DFT results

Sr2HfTiO6 (I4/m, tetragonal), (100) facet, 11.2 Å film
functional: LDA+U
remark: doubtful: it includes the strain energy of another functional's geometry
surface energy: 1.43 J/m2

theta-CuGa2, neutral Cu_Ga, 24-atom cell
functional: r²SCAN
density of states within about 0.4 eV of the Fermi level: 0.269 states/eV per atom

CdMgS2 (P3m1), Ag substituting for Cd, 1 in 9
functional: r2SCANh
calculated widest gap near the Fermi level: 2.292 eV
calculated gap between filled and empty levels: 0.365 eV
net spin moment of the cell: 1 μB
largest spin moment on one atom: 0.192 μB

BaZnF4 (Cmc21)
functional: GGA-PBEsol
calculated smallest direct gap: 4.653 eV

Sr4Hf2ZrSnO12 (P2/m, monoclinic)
functional: r²SCAN
remark: doubtful: it includes the strain energy of another functional's geometry
energy of mixing from Sr2HfZrO6 and Sr2HfSnO6 in the Pmna structure: -5.895 meV/atom

LiMoN2 (Cm, monoclinic), Ru_Mo, under +2% of biaxial strain in the (10-10) plane (on the ordered crystal's own axes), 11.1% Ru
functional: GGA-PBE
lattice constant a: 4.957 Å
lattice constant b: 2.960 Å
lattice constant c: 5.701 Å
mean distance from the doped site to its 6 nearest neighbours: 2.090 Å
change in volume per atom: -0.631 %

InPN2O (Cm, monoclinic)
functional: revPBE
formation energy: -0.40 eV/atom

alpha-cristobalite germanium dioxide (P41212, tetragonal), Ga_Ge, 25% Ga
functional: HSE
calculated widest gap near the Fermi level: 4.202 eV
calculated gap between filled and empty levels: 0.000 eV
net spin moment of the cell: 1 μB
largest spin moment on one atom: 0.243 μB
expt.: undoped GeO2 (rutile, P42/mnm): band gap 4.68 eV

CsHClF (Ima2, orthorhombic), O_Cl, 1 in 8
functional: LDA
remark: doubtful: it includes the strain energy of another functional's geometry
substitution energy: 2.22 eV

rock-salt barium selenide (Fm-3m, cubic)
functional: PBE+D3
remark: doubtful: it includes the strain energy of another functional's geometry
formation energy: -2.08 eV/atom
expt.: formation enthalpy -89 kcal/mol, or -1.93 eV/atom (298.15 K)

GeSi2N4 (Pm, monoclinic), C_N (site 3 of 8), 6.25% C
functional: GGA-PBE
net spin moment of the cell: 1 μB
largest spin moment on one atom: 0.356 μB

Y2CN3Br (Cmmm, orthorhombic)
functional: GGA-PBE
lattice constant a: 9.271 Å
lattice constant b: 13.17 Å
lattice constant c: 3.747 Å

Hf3AsPS3 (P-6)
functional: GGA-PBE
calculated band gap: 0.00 eV

Pb2SnSe3 (P-3m1, trigonal), neutral V_Sn, 24-atom cell, from the pure elements
functional: PET-OMat-S (machine-learned potential)
formation energy: 1.41 eV

Ge3Si7 (Imm2, orthorhombic)
functional: GGA-PBE
shear modulus (Hill average): 58.09 GPa
Young's modulus (Hill average): 140.4 GPa

BiSbSTe2, sheet
functional: SCAN
remark: doubtful
electron affinity: 4.36 eV

In2GaAs2Sb (P3m1, trigonal)
functional: LDA
calculated band gap: 0.00 eV

IrPtAl3 (P3m1), (11-20) surface, 6.3 Å film
functional: WC
remark: doubtful: it includes the strain energy of another functional's geometry
surface energy: 1.73 J/m2

zinc-blende CdSe (F-43m), neutral H interstitial, 32-atom cell
functional: GGA-PBEsol
largest shift of a host atom: 0.694 Å

NaAlSi (P4/nmm, tetragonal), (100) facet, 12.3 Å film
functional: RPBE
work function: 3.27 eV

In5N2P3 (Imm2, orthorhombic), (100) facet, 5.8 Å film
functional: GGA-PBEsol
ionization energy: 5.05 eV

α-tin monoxide (P4/nmm, tetragonal)
functional: optB88-vdW
formation energy: -1.46 eV/atom
expt.: formation enthalpy -286.2 kJ/mol (298 K)

Sc3AlN4 (I4/mmm, tetragonal), (100) facet, 11.0 Å film
functional: LDA
remark: doubtful: it includes the strain energy of another functional's geometry
surface energy: 1.43 J/m2

ZrTi2C3 (P-3m1, trigonal), neutral V_C (next to 6 Ti), 24-atom cell, from the pure elements
functional: optB86b-vdW
remark: doubtful: it includes the strain energy of another functional's geometry
formation energy: 1.16 eV

Ta2CrWN4 (Pm, monoclinic)
functional: PET-OMat-S (machine-learned potential)
volume: 10.2 Å³/atom

WRuO4 (P-421m, tetragonal), (100) facet, 7.1 Å film
functional: GGA-PBE
electron affinity: 5.67 eV

NbVO5 (Pmn21), (100) surface, 9.3 Å film
functional: r²SCAN
electron affinity: 5.12 eV

AgPt3Au2 (C2, monoclinic)
functional: r²SCAN
shortest distance between two atoms: 2.748 Å

GaAl4Sb5 (R3m, rhombohedral), (11-20) facet, 8.8 Å film
functional: PET-MAD-S 1.6+D3(BJ) (machine-learned potential)
surface energy: 0.77 J/m2

diamond cubic silicon, (001) facet, 9.5 Å film, hydrogen-capped
functional: GGA-PBE
electron affinity: 3.79 eV

ZrSSe (Cm, monoclinic), sheet, 2 layers
functional: r2SCANh
calculated band gap: 1.53 eV
expt.: ZrSSe (P-3m1): band gap 1.46 eV (single crystal, n-type, approximate)

Ga4P2AsSb (P3m1), Se substituting for Sb, 1 in 4
functional: GGA-PBE
lattice constant a: 4.050 Å
lattice constant c: 13.30 Å
mean distance from the doped site to its 4 nearest neighbours: 2.606 Å
change in volume per atom: -0.467 %